At the HSE06 hybrid DFT level, Y2Ag2Te [P-6m2] shows a lowest optical phonon frequency at Γ (imaginary shown as negative) of 43.42 cm⁻¹.